Ca4Ti3O10 in the Ruddlesden-Popper structure, coherently strained (001) film, biaxial ε_∥ = 0%, P21/c symmetry | PBEsol (remark: not checked against measurements; the Ruddlesden-Popper cell can't hold tilts that may lower it) | strain energy relative to the stress-free cell: 6.9 meV per formula unit | mean in-plane stress (positive if tensile): 0.0 GPa
dissociation of adsorbed CH3 into adsorbed CH2 and adsorbed H on the Si-terminated (011) surface of PtSi (b < a < c setting) precovered with 15.8 Si per nm², slab area 1.58 × 10⁻¹⁴ cm² per cell | rev-vdW-DF2 (remark: the barrier may be too high, as the path starts above the reactants' lowest state; the surface itself rearranges; the search may have missed a lower arrangement of the layer) | C-H distance in the transition state (breaking bond): 1.85 Å | magnitude of the transition state's imaginary frequency (rigid slab): 593 cm-1 | net Bader charge on the adsorbate in the transition state: -1.26 e | zero-point correction to the forward barrier: -0.19 eV
monoclinic hafnia (P21/c), Nb–F defect pair (Nb_Hf–F_i), charge -2, spin 1, about C1 symmetry, nucleus: Nb with 7 O at 2.07 to 2.33 Å, part of the defect and with the most spin | r2SCAN on HSE06 geometries (remark: not checked against measurements) | quadrupole coupling eQVzz/h of ⁹³Nb: -58.0 MHz
Si4O5N2 on Si(001), interstitial H (charge +1; 1.3 Å into the Si from the interface; nearest its centre are H at 0.0 Å, Si at 1.6 Å and Si at 1.6 Å) in a stack | PBEsol on HSE06 geometries (remark: atoms' shifts narrowly missed their lab check; one small model of the interface) | initial-state Si 2p binding-energy shift caused by the defect (one atom 3.3 Å from the defect's centre, the higher in value of 2 sorts there): 0.49 eV | initial-state Si 2p binding-energy shift caused by the defect (one atom 3.4 Å from the defect's centre): 0.46 eV | initial-state Si 2p binding-energy shift caused by the defect (one atom 3.7 Å from the defect's centre): 0.46 eV | initial-state O 1s binding-energy shift caused by the defect (one atom 4.0 Å from the defect's centre, the lower in value of 2 sorts there): 0.27 eV | initial-state O 1s binding-energy shift caused by the defect (one atom 4.0 Å from the defect's centre, the higher in value of 2 sorts there): 0.37 eV | initial-state Si 2p binding-energy shift caused by the defect (one atom 4.0 Å from the defect's centre): 0.37 eV
titanium monosilicide (Pnma), Ar diffusing interstitially, migration saddle of highest energy along [010], Ar surrounded by 3 Ti and 2 Si, off-site Ti host atoms | r2SCAN | Bader charge of Ar: -0.43 e | Bader volume of Ar: 14.6 Å³
O vacancy near the amorphous ZrO2/amorphous SiO2 interface, 4.0 Å from interface 2 in a-ZrO2, coordinated by 3 Zr | TASK (remark: one site in one model; the same calculation in HSE06 missed its lab check) | transition level above valence band of amorphous ZrO2 (+1/0): 3.09 eV
bixbyite indium(III) oxide (Ia-3), Se dopant on an O site (Se_O), net spin moment: 0 μB for charge +4, 1 μB for charge +3 | DD-r2SCAN + one-dimensional multiphonon theory with HSE06 coupling (remark: it has rearranged away from the named sites; one charge is never the lowest (negative U); from an extrapolated curve; other routes probably dominate; such values missed their lab check badly, and real capture can be far faster) | direct multiphonon capture cross-section at 300 K (electron capture at charge +4): 6.9e-17 cm²
Sb_5 cluster on the clean InP(110) surface, unreacted with the surface | rev-vdW-DF2 (remark: the same calculation in r2SCAN+rVV10 missed its lab check; the flat form isn't level) | energy of the heaped or upright form less the flat-lying form: -0.11 eV